Relaxed structures from a DFT study of these cases:
- an O vacancy with added 2 H near the interface of amorphous La2O3 on amorphous SiO2
- an O vacancy near the interface of amorphous La2O3 on amorphous SiO2

They can include metastable forms and reference structures, such as a clean host or a free molecule. Learned potentials proposed many of the starting structures, and made any amorphous part.

A periodic cell (H2La36O123Si35, charge +4), relaxed in HSE06:
196
Lattice="11 0 0 0 11 0 0 0 26.0342" pbc="T T T"
O 0.772 8.107 0.177
La 1.304 0.679 0.346
O 5.734 8.25 0.294
O 4.618 5.929 0.481
O 7.384 10.84 0.572
La 8.741 2.874 0.731
O 2.764 3.219 0.688
La 10.475 6.122 0.67
O 9.931 0.454 0.809
O 0.117 3.426 0.87
O 2.966 10.136 1.038
La 2.723 7.449 1.233
O 5.788 3.382 1.702
O 8.813 4.964 2.147
O 1.026 6.296 2.427
La 7.194 9.134 2.445
O 5.33 10.752 2.376
O 1.252 0.831 2.748
O 8.525 2.059 2.857
La 6.552 5.34 2.878
O 9.447 8.674 2.926
La 2.855 3.797 3.023
La 10.057 0.054 3.296
La 6.262 1.615 3.409
O 2.942 8.268 3.366
La 3.121 10.62 3.36
O 6.34 7.58 3.965
O 3.718 2.074 4.077
La 9.689 3.917 4.102
La 0.207 7.644 4.131
O 4.445 5.145 4.183
O 7.748 10.51 4.411
O 1.215 3.783 4.631
O 7.247 4.125 4.637
O 0.495 9.897 4.908
La 4.103 7.275 5.049
O 10.227 1.727 5.065
La 1.481 1.627 5.501
O 10.162 5.796 5.543
O 6.141 1.591 5.819
O 3.128 10.761 5.947
O 1.856 7.404 6.028
La 7.462 8.645 5.998
La 5.407 3.81 6.136
La 8.349 1.141 6.285
La 1.355 5.165 6.552
O 5.387 8.181 6.843
La 1.49 9.503 7.01
O 3.709 5.14 7.316
La 4.89 0.003 7.427
O 1.627 2.796 7.517
O 8.797 3.054 7.611
O 7.367 10.455 7.59
La 8.879 5.61 7.701
O 8.846 7.957 7.709
O 6.481 5.05 7.919
O 10.808 0.111 8.047
O 5.02 2.252 8.365
O 0.049 5.149 8.436
O 3.267 9.675 8.606
La 4.894 6.683 8.68
La 10.681 2.436 8.947
La 9.228 9.826 9.124
La 3.194 3.463 9.165
La 7.13 3.049 9.283
O 8.801 1.378 10.068
O 8.661 4.782 10.09
O 2.958 5.961 10.08
O 1.165 3.449 10.534
La 0.646 5.876 10.488
O 0.207 8.46 10.531
La 2.362 9.654 10.725
O 2.923 1.116 10.82
H 3.877 1.048 10.947
O 6.057 6.654 10.893
O 8.443 9.733 11.359
O 4.095 3.745 11.462
O 6.636 2.847 11.615
O 4.003 8.425 11.604
La 6.282 8.797 11.822
La 7.926 5.287 12.129
La 8.334 1.107 12.247
La 3.997 6.176 12.239
O 5.764 0.074 12.32
Si 5.345 3.368 12.435
La 2.003 2.685 12.5
O 10.397 6.256 12.701
La 10.151 8.744 12.683
O 0.124 1.499 12.873
O 1.722 5.136 12.916
O 1.41 9.59 12.969
O 5.748 4.751 13.144
O 8.823 3.343 13.251
O 4.682 2.227 13.429
O 7.913 7.623 13.356
Si 5.005 0.627 13.623
Si 0.45 5.653 13.793
O 9.637 10.713 13.913
O 3.535 10.973 13.896
O 5.577 7.83 14.171
Si 10.747 0.817 14.307
Si 2.167 10.142 14.271
Si 9.474 3.463 14.716
O 10.771 4.476 14.664
H 4.86 8.121 14.747
O 6.082 0.466 14.824
O 0.944 6.869 14.792
Si 7.149 7.782 14.769
O 1.12 0.185 14.99
O 2.667 8.842 15.139
O 10.051 2.015 15.203
O 3.501 6.286 15.313
O 7.395 9.222 15.433
Si 2.253 7.347 15.631
O 8.314 4.088 15.688
O 7.46 6.588 15.778
Si 6.686 10.56 16.024
O 5.68 4.751 16.156
Si 7.267 5.098 16.41
Si 4.221 5.347 16.51
O 7.783 0.383 16.84
O 3.128 4.2 16.852
O 5.412 10.126 16.906
O 2.079 7.391 17.232
O 0.955 2.808 17.683
O 4.413 6.365 17.752
O 7.623 5.13 17.99
Si 2.387 3.435 18.083
Si 8.276 1.135 18.176
O 9.88 1.306 18.174
O 7.563 2.578 18.296
Si 3.286 7.382 18.341
Si 5.165 9.808 18.472
O 3.401 2.276 18.556
O 3.902 8.835 18.556
Si 10.77 2.524 18.763
O 9.788 3.812 18.936
Si 8.171 3.936 18.943
O 6.537 9.125 19.033
O 4.825 0.167 19.272
O 1.98 4.45 19.28
O 7.855 0.327 19.495
Si 3.72 1.233 19.747
O 2.787 6.852 19.753
Si 7.59 9.846 20.035
O 2.386 0.443 20.207
O 0.397 2.143 20.215
O 9.028 9.133 20.243
O 7.653 4.099 20.465
Si 2.445 5.442 20.45
Si 1.08 0.929 21.045
O 4.304 2.111 20.987
O 3.739 4.754 21.117
O 0.398 8.214 21.113
O 10.972 10.775 21.192
Si 10.255 9.34 21.298
O 6.768 9.976 21.416
O 1.382 5.842 21.616
Si 4.314 3.462 21.858
Si 7.37 3.847 22.016
Si 1.33 7.384 22.139
O 2.901 7.875 22.25
O 5.789 3.824 22.362
O 1.661 1.421 22.48
O 7.926 2.418 22.577
O 9.562 9.199 22.753
O 7.95 5.089 22.868
Si 6.292 9.94 22.912
O 4.756 9.51 23.204
O 3.493 3.214 23.253
Si 3.833 8.199 23.505
O 6.385 0.413 23.598
O 0.753 7.654 23.629
Si 2.453 2.031 23.737
O 7.171 8.879 23.752
Si 7.469 1.609 23.903
Si 8.753 8.615 23.986
O 4.796 7.022 24.059
O 8.965 7.049 24.303
Si 8.193 5.618 24.357
O 8.77 0.907 24.594
O 0.858 10.252 24.636
O 1.305 2.769 24.662
O 3.322 1.13 24.767
O 2.903 8.568 24.793
Si 1.208 8.73 24.786
O 6.825 2.559 25.03
O 6.786 5.872 25.2
O 9.104 4.69 25.26
O 9.162 9.339 25.369
Si 5.519 6.869 25.527
La 4.882 3.682 25.666
O 1.502 5.352 25.739
Si 8.81 10.842 25.859
Si 1.402 3.784 25.974
La 4.886 10.542 25.993

A periodic cell (H2La36O123Si35, charge +2), relaxed in HSE06:
196
Lattice="11 0 0 0 11 0 0 0 26.0342" pbc="T T T"
La 4.806 10.535 0.099
O 4.705 5.844 0.265
O 5.747 8.225 0.278
La 1.285 0.952 0.397
O 0.902 8.186 0.378
O 7.372 10.963 0.629
O 9.926 0.529 0.844
La 8.664 3.099 0.763
O 2.682 3.43 0.771
O 0.082 3.415 0.864
La 10.263 6.457 0.914
O 2.915 10.559 1.136
La 2.745 7.021 1.389
O 5.935 3.239 1.536
O 8.625 5 2.247
La 7.284 9.052 2.303
O 5.296 10.661 2.443
O 9.488 8.215 2.545
O 0.862 6.113 2.582
La 6.158 5.325 2.71
O 1.279 1.238 2.893
O 8.549 2.173 2.872
La 2.236 3.892 3.175
O 3.843 5.638 3.161
La 10.079 0.304 3.274
O 2.55 8.352 3.304
La 6.401 1.541 3.363
La 2.99 10.636 3.474
O 6.266 7.572 3.815
La 0.3 7.781 4.087
O 8.032 10.302 4.215
La 9.217 4.081 4.356
O 6.707 4.005 4.461
O 3.353 2.512 4.716
O 0.634 10.138 4.818
O 10.01 1.842 5.032
O 0.706 4.066 4.98
La 3.995 7.387 5.049
O 6.322 1.379 5.651
La 1.19 1.864 5.69
La 7.592 8.25 5.68
O 9.049 6.408 5.799
O 3.493 9.896 5.835
O 1.576 7.487 6.083
La 5.154 3.432 6.178
La 8.443 0.913 6.434
O 3.888 5.473 6.41
O 5.582 7.994 6.779
La 1.617 5.303 7.005
La 1.489 9.66 6.974
O 7.707 9.974 7.485
O 8.719 3.085 7.558
La 5.05 10.327 7.585
O 10.692 0.296 7.689
O 1.611 2.882 7.693
La 8.635 5.566 8.022
O 6.325 4.74 8.1
O 5.12 1.841 8.234
H 7.532 8.398 8.498
O 10.861 5.194 8.64
O 2.883 10.742 8.572
La 4.925 6.559 8.721
O 2.718 5.986 9.024
La 10.563 2.727 9.057
O 7.987 7.742 9.06
La 6.996 2.806 9.274
La 9.479 9.964 9.296
La 3.105 2.111 9.351
O 4.914 8.912 9.608
O 8.924 1.244 9.996
O 8.519 4.422 10.214
O 0.286 8.875 10.44
La 1.124 5.759 10.567
O 1.178 3.418 10.661
La 2.695 9.704 10.794
O 2.537 0.908 11.17
O 5.891 6.422 11.171
O 4.123 3.502 11.337
La 6.387 8.678 11.428
O 8.519 9.819 11.422
O 6.519 2.2 11.537
H 2.919 7.288 11.515
La 7.949 5.252 12.169
La 8.529 1.076 12.269
Si 5.316 2.96 12.296
O 4.918 10.342 12.325
La 1.979 2.509 12.632
O 10.638 6.226 12.662
La 10.282 8.724 12.651
La 4.331 5.958 12.879
O 10.979 1.42 12.998
O 5.898 4.242 13.097
O 1.91 5.004 13.105
O 1.538 9.569 13.058
O 8.161 7.572 13.249
O 4.568 1.891 13.298
O 8.796 3.31 13.253
Si 4.778 0.285 13.609
Si 0.56 5.562 13.826
O 5.691 7.611 13.817
O 9.563 10.595 14.014
Si 10.628 0.723 14.433
O 3.408 10.995 14.416
O 6.135 0.223 14.537
Si 7.142 7.706 14.52
Si 2.069 10.09 14.476
O 10.776 4.38 14.622
Si 9.454 3.416 14.716
O 0.954 6.713 14.936
O 0.947 0.084 15.153
O 9.938 1.962 15.275
O 3.534 6.296 15.422
O 2.457 8.806 15.386
O 7.358 9.072 15.371
O 7.476 6.504 15.571
O 8.309 4.04 15.694
Si 2.216 7.275 15.769
Si 6.718 10.465 15.864
O 5.67 4.758 16.16
Si 7.277 5.107 16.341
Si 4.26 5.385 16.622
O 7.799 0.379 16.66
O 5.48 10.197 16.868
O 3.143 4.271 16.973
O 2.091 7.241 17.379
O 0.966 2.896 17.721
O 7.625 5.157 17.932
O 4.498 6.387 17.865
Si 8.275 1.136 18.009
O 9.884 1.328 18.095
O 7.565 2.583 18.183
Si 2.368 3.539 18.193
Si 3.345 7.404 18.412
Si 5.181 9.865 18.414
O 3.905 8.895 18.48
O 3.378 2.383 18.67
Si 10.749 2.538 18.737
O 9.763 3.816 18.909
Si 8.147 3.938 18.871
O 6.499 9.154 19.076
O 4.816 0.225 19.216
O 7.856 0.328 19.333
O 1.942 4.572 19.377
Si 3.767 1.294 19.788
O 2.89 6.954 19.869
Si 7.566 9.922 20.029
O 0.381 2.159 20.189
O 2.444 0.519 20.299
O 8.999 9.212 20.32
O 7.631 4.099 20.398
Si 2.495 5.546 20.539
O 4.425 2.148 21.011
Si 1.1 1.003 21.07
O 3.82 4.803 21.078
O 0.036 10.809 21.175
O 0.309 8.222 21.261
Si 10.239 9.428 21.361
O 6.76 10.179 21.406
Si 4.405 3.529 21.842
O 1.494 5.957 21.759
Si 7.45 3.883 21.977
Si 1.332 7.501 22.288
O 2.856 8.116 22.311
O 5.872 3.904 22.36
O 1.617 1.557 22.511
O 8.005 2.44 22.504
O 8.127 5.085 22.812
O 9.571 9.468 22.827
Si 6.285 10.115 22.912
O 3.52 3.327 23.196
O 4.748 9.693 23.199
Si 3.837 8.389 23.54
O 6.386 0.576 23.607
Si 2.433 2.216 23.737
O 7.164 9.034 23.726
O 0.824 7.782 23.799
Si 7.53 1.717 23.881
O 4.804 7.17 23.966
Si 8.742 8.765 23.985
O 9.011 7.193 24.108
Si 8.301 5.74 24.274
O 8.783 0.959 24.6
O 1.326 3.036 24.63
O 3.305 1.362 24.803
O 0.89 10.345 24.818
O 6.94 2.763 24.934
O 3.003 8.731 24.908
O 6.869 6.028 25.013
Si 1.294 8.836 24.996
O 9.181 4.932 25.316
Si 5.555 6.901 25.399
O 9.091 9.404 25.434
La 4.826 3.553 25.649
O 1.37 5.545 25.882
Si 8.793 10.945 25.899
Si 1.325 3.969 26.017

A periodic cell (H2La36O123Si35, charge +2), relaxed in HSE06:
196
Lattice="11 0 0 0 11 0 0 0 26.0342" pbc="T T T"
Si 1.418 3.843 0.018
O 4.675 5.817 0.218
O 5.728 8.187 0.189
O 0.93 8.135 0.281
La 1.304 0.791 0.41
O 7.392 10.905 0.483
O 9.945 0.395 0.845
La 8.747 2.993 0.767
O 2.778 3.27 0.789
O 0.179 3.277 0.903
La 10.361 6.4 0.896
O 2.962 10.335 1.033
La 2.817 7.231 1.395
O 6.11 3.24 1.497
La 7.281 9.02 2.134
O 8.794 4.899 2.237
O 5.35 10.708 2.281
O 0.991 6.183 2.542
O 9.45 8.151 2.557
La 6.356 5.303 2.684
O 1.282 0.809 2.896
O 8.668 2.05 2.898
La 2.368 4.122 3.111
O 3.99 5.737 3.149
La 10.082 0.07 3.33
La 6.514 1.473 3.364
O 2.747 8.422 3.39
La 3.199 10.637 3.359
O 6.431 7.497 3.724
O 7.834 10.374 3.979
La 9.377 3.949 4.328
La 0.081 7.432 4.314
O 6.869 4.038 4.454
O 3.518 2.756 4.623
O 0.853 4.273 4.929
O 10.3 1.744 5.019
La 4.165 7.379 4.98
O 10.263 9.447 5.34
La 7.864 8.306 5.447
O 9.256 6.262 5.538
La 1.514 1.922 5.642
O 6.494 1.456 5.67
O 2.559 10.799 5.735
La 5.322 3.476 6.144
O 1.716 7.495 6.081
O 5.658 8.65 6.333
La 8.648 0.841 6.373
O 4.095 5.629 6.521
La 1.764 5.326 6.978
La 1.252 9.609 7.067
O 8.897 3.015 7.481
O 1.669 2.947 7.719
La 5.166 10.41 7.787
La 8.76 5.494 7.876
O 10.64 0.312 7.952
O 8.222 7.97 8.036
O 6.451 4.747 8.098
O 4.996 2.021 8.238
O 7.443 0.18 8.272
H 7.36 8.245 8.418
O 0.005 5.468 8.562
O 2.975 9.792 8.659
La 5.033 6.472 8.801
La 7.141 2.543 9.145
La 10.662 2.668 9.114
O 2.967 5.418 9.197
La 3.248 2.891 9.434
O 5.804 8.712 9.377
La 9.262 10.089 9.405
O 8.657 4.42 10.07
O 9.145 1.333 10.317
La 1.106 5.924 10.526
O 0.158 8.933 10.622
O 1.092 3.662 10.741
O 2.445 1.227 10.873
La 2.375 9.945 10.863
O 5.979 6.385 11.153
H 3.177 7.485 11.28
O 6.531 2.36 11.494
O 4.124 3.716 11.588
La 6.303 8.718 11.588
O 8.389 9.833 11.565
La 7.996 5.192 12.039
O 4.763 10.412 12.282
La 8.51 1.124 12.435
Si 5.381 3.052 12.387
La 1.95 2.619 12.611
O 10.656 6.26 12.657
La 10.191 8.743 12.776
La 4.344 5.946 12.854
O 0.093 1.402 13.111
O 1.956 5.108 13.11
O 6.003 4.296 13.207
O 1.468 9.602 13.167
O 4.618 1.927 13.31
O 8.875 3.351 13.275
O 8.115 7.482 13.266
Si 4.73 0.316 13.603
Si 0.591 5.626 13.823
O 5.651 7.612 13.872
O 9.571 10.653 14.117
O 3.358 0.077 14.424
O 6.112 0.166 14.487
Si 10.676 0.745 14.54
Si 7.118 7.661 14.548
O 10.85 4.42 14.63
Si 2.059 10.111 14.567
Si 9.516 3.474 14.745
O 0.969 6.789 14.927
O 0.94 0.053 15.313
O 9.979 2.021 15.324
O 7.39 9.068 15.325
O 3.542 6.262 15.417
O 2.552 8.817 15.414
O 8.363 4.092 15.707
O 7.438 6.53 15.664
Si 2.258 7.282 15.77
Si 6.718 10.437 15.831
O 5.691 4.705 16.17
Si 7.283 5.099 16.372
O 7.784 0.383 16.609
Si 4.272 5.334 16.605
O 5.487 10.15 16.837
O 3.159 4.211 16.939
O 2.112 7.218 17.376
O 0.992 2.822 17.699
O 4.514 6.33 17.851
Si 8.283 1.107 17.973
O 7.635 5.128 17.961
O 9.893 1.278 18.068
O 7.584 2.556 18.165
Si 2.395 3.469 18.162
Si 3.371 7.35 18.408
Si 5.208 9.81 18.389
O 3.937 8.838 18.477
O 3.414 2.321 18.642
Si 10.771 2.479 18.715
O 9.793 3.765 18.885
Si 8.177 3.898 18.87
O 6.535 9.093 19.023
O 4.846 0.166 19.195
O 7.858 0.279 19.279
O 1.972 4.501 19.345
Si 3.794 1.234 19.767
O 2.925 6.874 19.856
Si 7.607 9.864 19.97
O 0.399 2.095 20.168
O 9.049 9.169 20.239
O 2.466 0.463 20.27
O 7.676 4.045 20.4
Si 2.521 5.463 20.516
O 4.452 2.077 20.995
Si 1.127 0.946 21.052
O 3.83 4.716 21.079
O 0.351 8.161 21.172
O 0.066 10.749 21.162
Si 10.276 9.36 21.301
O 6.817 10.107 21.357
O 1.503 5.881 21.715
Si 4.432 3.448 21.843
Si 7.481 3.806 21.973
Si 1.36 7.435 22.21
O 2.886 8.044 22.231
O 5.902 3.834 22.343
O 1.651 1.502 22.489
O 8.035 2.355 22.468
O 8.155 4.991 22.832
O 9.595 9.346 22.759
Si 6.341 10.023 22.859
O 4.795 9.613 23.125
O 3.57 3.232 23.207
Si 3.874 8.309 23.456
O 6.46 0.471 23.579
Si 2.475 2.12 23.737
O 0.841 7.719 23.715
O 7.2 8.92 23.663
Si 7.591 1.631 23.854
O 4.838 7.089 23.886
Si 8.777 8.662 23.936
O 9.044 7.095 24.104
Si 8.322 5.65 24.292
O 8.879 0.901 24.546
O 1.385 2.929 24.653
O 0.911 10.288 24.732
O 3.345 1.228 24.771
O 3.024 8.663 24.806
O 6.99 2.67 24.906
Si 1.322 8.779 24.896
O 6.878 5.949 25.016
O 9.205 4.855 25.342
Si 5.548 6.838 25.344
O 9.133 9.323 25.37
La 4.911 3.531 25.666
Si 8.847 10.868 25.832
O 1.463 5.422 25.95
La 4.839 10.523 25.977

A periodic cell (H2La36O123Si35, charge +1, net moment 1 μB), relaxed in HSE06:
196
Lattice="11 0 0 0 11 0 0 0 26.0342" pbc="T T T"
La 4.832 10.54 0.138
O 4.714 5.84 0.243
O 5.739 8.228 0.286
La 1.294 0.988 0.402
O 0.915 8.209 0.391
O 7.378 10.955 0.61
O 9.933 0.543 0.835
La 8.66 3.131 0.779
O 2.678 3.457 0.758
O 0.08 3.453 0.853
La 10.265 6.476 0.951
O 2.935 10.628 1.151
La 2.764 7.018 1.39
O 5.949 3.242 1.515
O 8.613 5.021 2.243
La 7.303 9.071 2.356
O 5.32 10.665 2.449
O 0.873 6.14 2.589
O 9.524 8.239 2.555
La 6.156 5.334 2.724
O 1.271 1.313 2.851
O 8.543 2.165 2.855
O 3.838 5.646 3.141
La 2.216 3.886 3.178
La 10.088 0.352 3.272
O 2.58 8.399 3.268
La 6.406 1.566 3.385
La 3.003 10.698 3.503
O 6.322 7.569 3.828
La 0.377 7.87 4.067
O 8.046 10.321 4.228
O 6.633 3.95 4.425
La 9.197 4.121 4.417
O 3.351 2.474 4.69
O 0.768 10.268 4.789
O 9.998 1.852 5.038
O 0.707 4.082 4.988
La 4.015 7.419 5.059
O 6.324 1.375 5.67
La 1.175 1.873 5.712
La 7.654 8.201 5.735
O 8.838 6.123 5.758
O 3.543 9.852 5.821
O 1.69 7.478 5.994
La 5.132 3.421 6.19
La 8.439 0.873 6.431
O 3.903 5.473 6.427
O 5.624 7.969 6.79
La 1.62 5.333 6.998
La 1.441 9.659 6.958
O 8.713 3.064 7.564
O 7.613 10.013 7.565
La 5.046 10.309 7.577
O 10.729 0.43 7.711
O 1.668 2.916 7.679
O 6.311 4.705 8.112
La 8.632 5.565 8.06
O 5.102 1.823 8.239
H 7.428 8.402 8.547
O 10.86 5.151 8.637
O 2.843 10.724 8.562
La 4.93 6.538 8.7
La 10.571 2.67 9.013
O 2.703 6.007 9.027
O 7.813 7.716 9.125
La 9.484 9.914 9.235
La 3.097 2.078 9.347
La 6.996 2.774 9.258
O 4.861 8.885 9.616
O 8.922 1.228 9.988
O 8.489 4.418 10.228
O 0.281 8.869 10.459
La 1.11 5.716 10.556
O 1.186 3.379 10.656
La 2.681 9.666 10.769
O 2.556 0.87 11.181
O 5.864 6.388 11.19
O 4.11 3.489 11.357
La 6.394 8.648 11.38
O 8.527 9.789 11.39
O 6.516 2.198 11.537
H 2.867 7.264 11.547
La 8.53 1.046 12.231
La 7.923 5.225 12.176
Si 5.311 2.945 12.304
O 4.964 10.325 12.323
La 1.982 2.477 12.62
La 10.282 8.708 12.623
O 10.636 6.206 12.662
La 4.316 5.94 12.87
O 10.962 1.412 12.985
O 5.885 4.22 13.121
O 1.897 4.965 13.127
O 1.536 9.553 13.055
O 8.151 7.558 13.242
O 4.572 1.866 13.303
O 8.779 3.281 13.258
Si 4.794 0.261 13.602
Si 0.548 5.54 13.829
O 5.68 7.58 13.836
O 9.565 10.575 14.011
Si 10.623 0.712 14.417
O 3.428 10.953 14.412
O 6.143 0.216 14.549
Si 7.137 7.688 14.512
Si 2.069 10.079 14.465
O 10.746 4.375 14.635
Si 9.439 3.393 14.715
O 0.944 6.689 14.945
O 0.96 0.096 15.132
O 9.938 1.945 15.277
O 3.525 6.298 15.429
O 2.427 8.801 15.399
O 7.354 9.051 15.377
O 7.489 6.486 15.566
O 8.292 4.008 15.702
Si 2.201 7.267 15.77
Si 6.725 10.449 15.864
O 5.664 4.759 16.169
Si 7.274 5.095 16.337
Si 4.257 5.393 16.623
O 7.808 0.36 16.667
O 5.488 10.191 16.875
O 3.142 4.281 16.987
O 2.083 7.238 17.385
O 0.965 2.906 17.726
O 7.622 5.148 17.93
O 4.497 6.398 17.866
Si 8.28 1.127 18.01
O 9.888 1.326 18.099
O 7.566 2.573 18.188
Si 2.366 3.547 18.201
Si 3.34 7.412 18.41
Si 5.182 9.866 18.418
O 3.9 8.902 18.483
O 3.374 2.384 18.67
Si 10.749 2.54 18.738
O 9.76 3.814 18.911
Si 8.143 3.933 18.87
O 6.496 9.151 19.087
O 4.82 0.229 19.217
O 7.863 0.322 19.336
O 1.942 4.574 19.393
Si 3.773 1.301 19.79
O 2.886 6.964 19.869
Si 7.57 9.918 20.034
O 0.385 2.162 20.188
O 2.452 0.526 20.306
O 9.005 9.206 20.316
O 7.628 4.101 20.396
Si 2.503 5.557 20.546
O 4.435 2.163 21.002
Si 1.105 1.008 21.072
O 3.842 4.822 21.062
O 0.046 10.809 21.158
O 0.309 8.222 21.27
Si 10.243 9.432 21.36
O 6.77 10.18 21.411
Si 4.412 3.544 21.835
O 1.51 5.967 21.77
Si 7.457 3.887 21.979
Si 1.338 7.512 22.302
O 2.858 8.133 22.315
O 5.879 3.909 22.36
O 1.611 1.57 22.51
O 8.017 2.445 22.495
O 8.135 5.089 22.808
O 9.568 9.499 22.819
Si 6.288 10.134 22.917
O 3.507 3.354 23.172
O 4.751 9.71 23.187
Si 3.841 8.41 23.546
O 6.384 0.602 23.593
Si 2.429 2.244 23.732
O 7.17 9.064 23.74
O 0.83 7.8 23.808
Si 7.543 1.726 23.878
O 4.81 7.19 23.961
Si 8.75 8.784 23.98
O 9.018 7.212 24.052
Si 8.314 5.762 24.265
O 8.789 0.95 24.583
O 1.321 3.07 24.615
O 3.309 1.398 24.792
O 0.902 10.364 24.817
O 6.961 2.781 24.923
O 3.01 8.75 24.913
O 6.884 6.064 24.997
Si 1.301 8.856 25.01
O 9.194 4.967 25.312
Si 5.561 6.912 25.396
O 9.117 9.407 25.428
La 4.83 3.547 25.656
O 1.373 5.576 25.871
Si 8.804 10.948 25.895
Si 1.323 4.001 26.006

A periodic cell (H2La36O123Si35), relaxed in HSE06:
196
Lattice="11 0 0 0 11 0 0 0 26.0342" pbc="T T T"
Si 1.343 3.865 0.061
La 4.857 10.433 0.086
O 0.956 8.147 0.332
O 5.684 8.1 0.251
La 1.3 0.862 0.467
O 7.38 10.808 0.575
O 9.947 0.392 0.837
La 8.682 2.989 0.778
O 2.698 3.324 0.846
O 0.085 3.24 0.859
La 10.306 6.42 0.929
O 2.974 10.471 1.096
La 2.783 6.955 1.395
O 6.11 3.241 1.533
O 8.762 4.929 2.211
La 7.228 8.937 2.4
O 5.348 10.541 2.433
O 9.473 8.194 2.55
O 0.885 6.094 2.607
O 8.596 2.015 2.843
La 6.447 5.255 2.816
O 1.293 0.944 2.947
O 4.072 5.643 2.937
La 10.042 0.045 3.302
La 2.69 3.758 3.333
La 6.376 1.449 3.439
O 2.752 8.252 3.362
La 3.074 10.553 3.469
O 6.362 7.461 3.97
O 4.162 2.287 4.125
La 0.132 7.534 4.23
La 9.569 3.845 4.259
O 7.879 10.251 4.253
O 6.981 4.015 4.574
O 0.37 9.803 4.846
O 0.977 3.578 4.884
La 3.977 7.085 4.937
O 10.053 1.593 5.078
O 10.072 5.698 5.637
O 3.535 4.889 5.654
O 6.317 1.326 5.79
La 1.178 1.476 5.836
O 2.987 10.723 5.936
La 7.326 8.605 5.969
La 5.292 3.402 6.116
O 1.78 7.323 6.067
La 8.466 0.981 6.59
La 1.363 5.1 6.719
O 5.178 8.185 6.805
La 1.303 9.411 7.032
O 8.948 7.944 7.425
O 8.698 3.141 7.517
La 4.81 10.597 7.616
O 7.308 10.244 7.672
O 10.533 10.983 7.654
O 1.415 2.792 7.757
La 8.761 5.664 7.769
O 6.262 5.019 8.047
O 4.92 2.075 8.248
O 10.869 5.279 8.598
O 2.751 10.128 8.632
O 2.862 5.517 8.942
La 4.852 6.774 8.92
La 9.249 9.588 9.098
La 10.479 2.893 9.224
La 6.965 2.977 9.203
La 3.105 3.018 9.376
O 5.039 9.075 9.797
O 8.778 1.438 9.928
O 8.569 4.463 10.078
La 1.032 6.122 10.389
H 8.355 7.417 10.369
O 0.167 8.53 10.389
O 1.093 3.727 10.738
La 2.891 10.009 10.831
O 2.643 1.311 10.931
O 5.845 6.521 11.14
H 3.079 7.372 11.173
O 8.486 9.948 11.362
O 6.468 2.445 11.497
O 4.109 3.833 11.552
La 6.428 8.799 11.565
La 8.002 5.444 11.977
La 8.485 1.192 12.131
Si 5.354 3.185 12.386
O 4.944 10.566 12.359
La 10.223 8.775 12.521
La 1.959 2.677 12.585
O 10.691 6.315 12.622
La 4.306 6.056 12.844
O 10.991 1.494 12.896
O 1.543 9.674 12.98
O 8.821 3.461 13.149
O 5.983 4.445 13.175
O 1.974 5.133 13.183
O 8.19 7.629 13.338
O 4.609 2.086 13.368
Si 4.765 0.476 13.655
Si 0.583 5.669 13.812
O 5.698 7.709 13.844
O 9.505 10.706 13.909
Si 10.585 0.812 14.322
O 3.343 0.163 14.369
Si 2.033 10.195 14.412
O 6.084 0.353 14.618
Si 9.443 3.533 14.622
O 10.779 4.486 14.593
Si 7.14 7.771 14.568
O 0.942 6.82 14.948
O 0.878 0.147 15.085
O 9.916 2.065 15.17
O 2.469 8.912 15.32
O 3.534 6.388 15.429
O 7.346 9.167 15.376
O 8.304 4.137 15.634
O 7.427 6.619 15.682
Si 2.221 7.386 15.745
Si 6.699 10.539 15.884
O 5.667 4.801 16.176
Si 7.274 5.164 16.338
Si 4.256 5.448 16.603
O 7.807 0.418 16.675
O 5.463 10.248 16.889
O 3.143 4.327 16.958
O 2.104 7.375 17.36
O 0.999 2.899 17.719
O 7.644 5.173 17.932
O 4.494 6.437 17.858
Si 8.304 1.169 18.009
O 9.914 1.354 18.079
O 7.594 2.613 18.166
Si 2.404 3.55 18.17
Si 3.347 7.453 18.411
Si 5.206 9.898 18.435
O 3.934 8.929 18.543
O 3.428 2.391 18.618
Si 10.779 2.557 18.734
O 9.796 3.84 18.893
Si 8.176 3.959 18.864
O 6.547 9.186 19.045
O 4.856 0.252 19.249
O 7.891 0.37 19.34
O 1.983 4.548 19.383
Si 3.784 1.324 19.773
O 2.873 6.948 19.841
Si 7.62 9.944 20.002
O 0.386 2.17 20.195
O 9.059 9.232 20.242
O 2.45 0.551 20.257
O 7.671 4.077 20.395
Si 2.515 5.543 20.537
O 4.415 2.184 20.993
Si 1.124 1.017 21.073
O 3.841 4.831 21.106
O 0.333 8.217 21.209
O 0.071 10.81 21.172
Si 10.27 9.426 21.324
O 6.832 10.161 21.386
O 1.488 5.946 21.732
Si 4.416 3.541 21.864
Si 7.48 3.83 21.975
O 2.861 8.108 22.239
O 5.902 3.884 22.334
Si 1.342 7.495 22.252
O 1.66 1.553 22.506
O 8.023 2.377 22.482
O 8.173 5.01 22.812
O 9.561 9.427 22.764
Si 6.311 10.094 22.88
O 4.761 9.691 23.082
O 3.543 3.311 23.21
Si 3.868 8.382 23.452
O 6.397 0.548 23.575
O 7.175 9.014 23.708
Si 2.476 2.18 23.768
O 4.88 7.189 23.82
O 0.837 7.77 23.756
Si 7.556 1.664 23.877
Si 8.754 8.707 23.935
O 9.008 7.135 24.011
Si 8.314 5.686 24.274
O 8.792 0.88 24.595
O 1.375 2.978 24.668
O 3.366 1.313 24.797
O 3.043 8.698 24.824
O 0.941 10.323 24.779
O 6.966 2.72 24.909
O 6.869 5.984 24.976
Si 1.337 8.813 24.963
O 9.192 4.907 25.33
Si 5.514 6.827 25.295
O 9.155 9.316 25.372
La 4.856 3.474 25.742
O 1.351 5.44 25.948
Si 8.815 10.834 25.886
O 4.557 5.756 26.025
